Computed values

| formula | space group | case | method | remark | result |
|---|---|---|---|---|---|
| wurtzite aluminium antimonide | - | +1% (0001) biaxial strain, out-of-plane dimension fixed | DFT (PBE) | - | average nearest-neighbor distance 2.716 Å; minimum first-shell coordination distance d_min of Sb 2.716 Å; longest Sb bond length in the first coordination shell 2.717 Å |
| nickel ditelluride (NiTe₂) | - | 2D slab | DFT (PBEsol) | - | average nearest-neighbor distance 2.532 Å; vertical distance between the top and bottom atoms 2.704 Å; lattice parameter along the a axis 3.708 Å; mean Ni-site bond distance (CN = 6) 2.532 Å |
| HfNbTi₂O₈ | Pm | [100]–[010] shear strain: +3.6% | DFT (PBE) | - | average nearest-neighbor distance 1.986 Å; minimum first-shell coordination distance d_min of Nb 1.958 Å; longest Nb bond length in the first coordination shell 2.068 Å |
| lithium gallium disulfide (LiGaS₂) | P3m1 | - | DFT (PBEsol) | doubtful | average nearest-neighbor distance 2.263 Å; mean Ga-site bond distance (CN = 4) 2.353 Å |
| Sr₂PbGeO₆ | P4/mmm | cell parameters taken from Sr₂PbSnO₆ | DFT (PBEsol) | - | average nearest-neighbor distance 2.143 Å; mean Ge-site bond distance (CN = 6) 1.997 Å |
| ordered Sn₀.₁₂₅Ge₀.₇₅Si₀.₁₂₅ | R3m | +2% (112̄0) biaxial strain, out-of-plane dimension fixed | DFT (PBEsol) | - | average nearest-neighbor distance 2.491 Å; minimum first-shell coordination distance d_min of Sn 2.564 Å; longest Sn bond length in the first coordination shell 2.691 Å |
| NiCu2Al | R-3m | +2.25% uniaxial strain along [0001], other dimensions held | DFT (PBEsol) | - | average nearest-neighbor distance 2.539 Å; minimum first-shell coordination distance d_min of Cu 2.516 Å; longest Cu bond length in the first coordination shell 2.610 Å |
| silver selenogallate (AgGaSe₂) | P3m1 | cell parameters taken from AgInSe₂ | DFT (PBEsol) | - | average nearest-neighbor distance 2.504 Å; mean Ga-site bond distance (CN = 4) 2.594 Å |